Simulation summary

amorphous In-Ga-Zn oxide (In:Ga:Zn = 4:2:3), In atom (bonded to 6 O at 2.12 to 2.38 Å), defect-free, quenched sample 2 by HSE06 on r2SCAN geometries (remark: such values missed their lab check, which had only other elements; a learned potential made the glass; the sign means little, as η is near 1) -> quadrupole coupling C_Q of ¹¹⁵In 191 MHz
gas-phase dissociative electron attachment e⁻ + PH2(OtBu) → PH(OtBu)⁻ + H by r2SCAN-D4//ωB97X-D3(BJ) (remark: not checked against measurements) -> thermochemical threshold energy at 0 K 2.39 eV
amorphous SiO2 surface with an OH density of 4.1 nm⁻², AlCl3 adsorbed, 1.45 nm² cell by transition-state theory on HSE06-D3(BJ)//r2SCAN+rVV10 (remark: not checked against measurements; one patch of a glass that a learned potential made; the reference surface relaxed to a lower form; the slab has a lower form) -> Arrhenius activation energy of molecular desorption (250 °C) 1.83 eV, log10 of the rate constant of molecular desorption in s⁻¹ (150 °C) -4.7, log10 of the rate constant of molecular desorption in s⁻¹ (250 °C) -0.5, log10 of the rate constant of molecular desorption in s⁻¹ (350 °C) 2.3, log10 of the rate constant of molecular desorption in s⁻¹ (450 °C) 4.4
gas-phase reaction Ni(EtCp)2 + H2O → Ni(EtCp)(OH) + EtCpH by transition-state theory on PBE0-D3(BJ) (remark: not checked against measurements; the saddle lies below the separated products; the barrier from the reactants' complex may be much higher) -> log10 of the rate per molecule in s⁻¹ under 100 Pa of the co-reactant (200 °C) -7.5, log10 of the rate per molecule in s⁻¹ under 100 Pa of the co-reactant (300 °C) -5.8, log10 of the rate per molecule in s⁻¹ under 100 Pa of the co-reactant (400 °C) -4.6
ZrO2 with molybdenum on 12.5% of its cation sites and charge-compensating vacancies on 6.25% of its cation sites, in the polar orthorhombic Pca2_1 phase, stress-free, one quasi-random Zr26Mo4O64 cell, uniform polarization reversal with the polar and spacer layers swapping roles by r2SCAN+rVV10 (remark: the band's highest image may be no saddle) -> volume per cation site (at the transition state) 35.36 Å³, calculated band gap (at the transition state) 2.73 eV
NH3(ads) → NH2(ads) + H(ads) on Si-terminated tetragonal MoSi2(112) by harmonic transition-state theory on RPBE//rev-vdW-DF2 -> log10 of the forward rate constant in s⁻¹ (200 °C) 4.0, log10 of the forward rate constant in s⁻¹ (300 °C) 5.5, log10 of the forward rate constant in s⁻¹ (400 °C) 6.5, log10 of the backward rate constant in s⁻¹ (300 °C, per site at unit coverages) -0.9, log10 of the reaction probability per collision from the gas (300 °C) -5.6
rutile TiO2 with 2 Sc for Ti and 1 O vacancy in 8 formula units, lowest arrangement found, (110) film at 0% biaxial strain, space group Imm2, the ideal rutile cell's axes a ≤ b by LDA (remark: not checked against measurements; for one orientation of the dopants; undoped rutile TiO2 comes out much too soft; includes local shifts around the defects) -> mean polar displacement of Ti along a 0.048 Å, mean polar displacement of Ti along b 0.048 Å, mean polar displacement of Ti along c 0.000 Å, ionic polarization from formal charges 6.5 μC/cm²
amorphous mixed oxide of indium, gallium and zinc in the atomic proportions 2:1:2, O atom (neighbours Ga at 1.85 Å (which has 4 O), Ga at 1.93 Å (5 O), In at 2.23 Å (5 O); 2.57 Å from the defect) at an O vacancy (charge 0; the missing O was bonded to 1 In, 1 Ga and 1 Zn; nearest metals Zn at 1.7 Å, In at 1.8 Å, Ga at 2.4 Å, Zn at 2.9 Å and In at 3.2 Å) by HSE06 on r2SCAN geometries (remark: such values missed their lab check; a learned potential made the glass) -> quadrupole coupling C_Q of ¹⁷O 4.90 MHz, field-gradient asymmetry η 0.51
clean Ru(0001), reaction SiH2* → SiH* + H* (further dissociation; following SiH4 → SiH3* + H* and then SiH3* → SiH2* + H*; the grafted Si is bonded to three Ru of the surface), 1.01 nm² cell by RPBE//r2SCAN+rVV10 (remark: not checked against measurements; a ligand had already left the adsorbed group, unlike in the equation; the saddle may be that of another motion; the starting fragment isn't quite the equation's) -> activation barrier 0.60 eV, reverse barrier 0.31 eV
OH/H-terminated Si(100)-(2×1) (one of each per dimer, all OH on the same side of the dimer row), band of the Si-O stretch of O bonded to Hf and Si (mixed with the Hf-O stretch of O bonded to Hf and Si; one mode per cell) at the reacting site after the step O-H* + HfCl4 → O-HfCl3* + HCl, 1.2 nm² cell by PBEsol (remark: the product may have lower forms) -> mean length of the stretching bonds 1.660 Å
wurtzite Al0.67Sc0.33N with 8.33% Y on the cation sublattice, (0001) film at +3% biaxial strain, one quasi-random Al28Sc16Y4N48 cell by LDA (remark: not checked against measurements) -> longitudinal sound speed along c at open circuit 7.74 km/s
O-MoF5*-bearing amorphous Ta2O5 surface with 4.7 OH per nm², made by O-H* + MoF6 → O-MoF5* + HF, H2 adsorbed, 1.27 nm² cell, gas at 10 Pa by transition-state theory on HSE06-D3(BJ)//r2SCAN+rVV10 (remark: not checked against measurements; one patch of a glass that a learned potential made; the precursor's own reaction is doubtful; the slab has a lower form) -> log10 of the equilibrium fractional coverage by the intact molecule, ignoring reactions (250 °C) -7.5